First-principles data

Within HSE06 hybrid DFT, rhombohedral C$_2$HfTi$_2$ (R$\bar{3}$m, No. 166) is found to have a DOS within ~0.2 eV of E$_F$ of 0.446 states/eV per atom.
trigonal HfS$_3$SeTa (P3m1, No. 156) was studied in HSE06 hybrid DFT, where its DOS within ~0.2 eV of E$_F$ equals 0.293 states/eV per atom.
Within HSE06 hybrid DFT, Cs3AgTe (P63/m) (-1.5% uniaxial strain along [0001], other dimensions held) (remark: doubtful) is found to have a DOS within ~0.2 eV of E$_F$ of 0.311 states/eV per atom.
trigonal PtRh$_2$Ru$_3$ (P3m1, No. 156) was studied in mBEEF, where its DOS within ~0.2 eV of E$_F$ equals 1.033 states/eV per atom.